We ran r2SCAN+rVV10 on the polar Pca2₁ phase of ZrO₂ with 3.12 cat.% Ca and compensating vacancies on 1.56% of O sites ((111) film, equibiaxial strain -1%, one SQS realization, cell contents Zr₃₁CaO₆₃) and found that its effective coordination of Ca atoms is 6.0, its average bond length of Ca is 2.292 Å, its effective coordination of Zr atoms is 6.7, its average bond length of Zr is 2.137 Å, its effective coordination of O atoms is 3.4 and its average bond length of O is 2.138 Å.

We ran r2SCAN+rVV10 on the polar Pca2₁ phase of Hf₀.₅Zr₀.₅O₂ with 3.12 cat.% Ca and compensating vacancies on 1.56% of O sites (Zr₁₆Hf₁₅CaO₆₃ SQS supercell, one configuration, matched to the polar phase's (111) plane at +3% biaxial strain, own lowest-energy orientation) and found that its effective coordination of Ca atoms is 5.9, its average bond length of Ca is 2.327 Å, its effective coordination of Hf atoms is 6.5, its average bond length of Hf is 2.137 Å, its effective coordination of Zr atoms is 6.4 and its average bond length of Zr is 2.152 Å.